Simulation summary

PBEsol predicts that a P_O center (site 2 of 3) in LaBiAl2O6 (Imm2, #44) (2.78% P substitution) (remark: doubtful: the cell isn't fully relaxed) has a cell spin magnetic moment of 1 μB and a highest spin magnetic moment among all atomic sites of 0.289 μB. r²SCAN+rVV10 gives a Se_Cl center (6-fold site) in RbCl2 (I4/mmm, #139) (on 1 of 20 sublattice sites) a cell spin magnetic moment of 1 μB and a highest spin magnetic moment among all atomic sites of 0.413 μB. r2SCAN predicts that a Lu_Sn center (site 1 of 2) in SnS2 (tin disulfide) (R-3m, #166) (on 1 of 12 sublattice sites) has a cell spin magnetic moment of 1 μB and a highest spin magnetic moment among all atomic sites of 0.089 μB. PBEsol gives a Cu_Ni center in NiF2 (nickel fluoride) (Cmmm, #65) (on 1 of 8 sublattice sites) (remark: doubtful: it relaxed to a cell whose proportions differ from the given one's by over 8%) a cell spin magnetic moment of 1 μB and a highest spin magnetic moment among all atomic sites of 1.591 μB. TASK predicts that Ga substituting for Pb (site 1 of 2) in MgPb4Se5 (C2/m) (1 in 12) (remark: doubtful) has a cell spin magnetic moment of 0.984 μB. r²SCAN+D3(BJ) gives a Cd_In center (site 3 of 3) in In3GaSe4 (P-1, #2) (on 1 of 12 sublattice sites) (remark: doubtful: the moment doesn't fit the electron count, so bands are partly filled on this k-mesh) a cell spin magnetic moment of 0.556 μB and a highest spin magnetic moment among all atomic sites of 0.035 μB. PBEsol predicts that In substituting for Pb (site 2 of 2) in Pb2ZrTiO6 (R3m) (1 in 8) has a cell spin magnetic moment of 1 μB and a highest spin magnetic moment among all atomic sites of 0.236 μB. r²SCAN+D3(BJ)-ATM predicts that a Sb_Os center in Cs2K2OsO4 (C2/m, #12) (on 1 of 4 sublattice sites) has a cell spin magnetic moment of 7 μB and a highest spin magnetic moment among all atomic sites of 0.957 μB. PBEsol+U gives a neutral Vac_Sc center (site 2 of 2) in LiSc2BiO6 (R3, #146) (40-atom supercell) a cell spin magnetic moment of 2.998 μB and a highest spin magnetic moment among all atomic sites of 0.537 μB. r²SCAN+rVV10 predicts that a neutral Vac_Ti center (site 1 of 4) in Ti4Pt4GeSi3 (R3m, #160) (36-atom supercell) (remark: doubtful) has a cell spin magnetic moment of 2 μB. LDA gives a Fe_Se center (site 1 of 2) in beta-selenium dioxide (Pmc2_1, #26) (25% Fe substitution) a cell spin magnetic moment of 4 μB and a highest spin magnetic moment among all atomic sites of 2.910 μB. LDA gives a Lu_Sc center in ScCrS3 (R-3, #148) (on 1 of 6 sublattice sites) a cell spin magnetic moment of 18 μB and a highest spin magnetic moment among all atomic sites of 2.828 μB. PBEsol+D3(BJ) predicts that an Ag_Ge center in α-cristobalite germanium dioxide (P4_12_12, #92) (on 1 of 8 sublattice sites) has a cell spin magnetic moment of 1 μB and a highest spin magnetic moment among all atomic sites of 0.172 μB. r²SCAN+D3(BJ) gives a neutral H vacancy (site 2 of 3) in LiYB4H16 (P-42m) (44-atom cell) a cell spin magnetic moment of 1 μB and a highest spin magnetic moment among all atomic sites of 0.311 μB. HSE12s gives a S_N center in Fe6Ga2N (P4/mmm, #123) (on 1 of 4 sublattice sites) a cell spin magnetic moment of 71.17 μB and a highest spin magnetic moment among all atomic sites of 3.364 μB. TM gives a Ni_P center (site 2 of 2) in alpha-cadmium diphosphide (on 1 of 16 sublattice sites) (remark: doubtful) a cell spin magnetic moment of 0.332 μB and a highest spin magnetic moment among all atomic sites of 0.122 μB. HSE06 predicts that CoSi31 (R3, #146) (two solute atoms near each other) has a cell spin magnetic moment of 4 μB and a highest spin magnetic moment among all atomic sites of 1.726 μB. r2SCAN predicts that a Co_Mn center in alpha-PbO2-type manganese(II) fluoride (on 1 of 8 sublattice sites) has a cell spin magnetic moment of 2 μB and a highest spin magnetic moment among all atomic sites of 4.388 μB. PBEsol gives a Sc_Zn center (site 2 of 2) in 4H-zinc sulfide (on 1 of 16 sublattice sites) (remark: doubtful: the moment doesn't fit the electron count, so bands are partly filled on this k-mesh) a cell spin magnetic moment of 0.889 μB and a highest spin magnetic moment among all atomic sites of 0.409 μB. BLYP gives a Pb_P center in ZrP2S6 (P4_2/m, #84) (on 1 of 8 sublattice sites) a cell spin magnetic moment of 0.999 μB and a highest spin magnetic moment among all atomic sites of 0.263 μB. PBEsol predicts that a Mg_Si center (site 3 of 3) in open-framework silicon (Si24) (on 1 of 60 sublattice sites) (remark: doubtful) has a cell spin magnetic moment of 0.500 μB and a highest spin magnetic moment among all atomic sites of 0.064 μB. r2SCAN gives Pt-site vanadium (next to 3 Se and 3 Te) in a sheet of Pt3Se4Te2 (on 1 of 9 sublattice sites) a cell spin magnetic moment of 1 μB and a highest spin magnetic moment among all atomic sites of 1.424 μB. BEEF-vdW predicts that a Fe_Zn center (site 2 of 4) in CdZn2O3 (Pm, #6) (on 1 of 8 sublattice sites) (remark: doubtful: the moment doesn't fit the electron count, so bands are partly filled on this k-mesh) has a cell spin magnetic moment of 4.496 μB and a highest spin magnetic moment among all atomic sites of 3.687 μB. MGGAC predicts that a Ca_Ru center in C54 RuAl2 (on 1 of 8 sublattice sites) (remark: doubtful: the moment doesn't fit the electron count, so bands are partly filled on this k-mesh) has a cell spin magnetic moment of 0.659 μB and a highest spin magnetic moment among all atomic sites of 0.088 μB. MGGAC predicts that a neutral Vac_F center (1-fold site) in BaAg2TiF8 (P2/m, #10) (36-atom supercell) has a cell spin magnetic moment of 0.991 μB and a highest spin magnetic moment among all atomic sites of 0.842 μB. BLYP gives Au substituting for Cu in CuNb2O6 (P-1) (1 in 4) (remark: not the ground state) a cell spin magnetic moment of 2 μB and a highest spin magnetic moment among all atomic sites of 0.565 μB. r²SCAN+D3(BJ) gives an As_Si center in SiCl2 (silicon dichloride) (Pnma, #62) (on 1 of 8 sublattice sites) (remark: doubtful) a cell spin magnetic moment of 0.004 μB and a highest spin magnetic moment among all atomic sites of 0.018 μB. PBEsol gives a neutral Sn_Te center in SrSnSeTe (Pmm2, #25) (32-atom supercell) (remark: doubtful: the moment doesn't fit the electron count, so bands are partly filled on this k-mesh) a cell spin magnetic moment of 1 μB and a highest spin magnetic moment among all atomic sites of 0.368 μB. r2SCAN predicts that a neutral H_i center in RbMgBiCl6 (P312, #149) (27-atom supercell) has a cell spin magnetic moment of 1 μB and a highest spin magnetic moment among all atomic sites of 0.436 μB. r2SCAN gives a neutral Vac_O center (site 2 of 2) in HCrO2 (Cc, #9) (32-atom supercell) a cell spin magnetic moment of 0.000 μB and a highest spin magnetic moment among all atomic sites of 2.822 μB. r²SCAN+rVV10 predicts that a neutral Vac_O center (site 3 of 3) in LiMnBO3 (lithium manganese borate) (P-6, #174) (36-atom supercell) (remark: not the ground state) has a cell spin magnetic moment of 30 μB and a highest spin magnetic moment among all atomic sites of 4.349 μB. r2SCAN gives a neutral F_i center in FrRuF6 (R-3m, #166) (24-atom supercell) a cell spin magnetic moment of 10 μB and a highest spin magnetic moment among all atomic sites of 1.840 μB.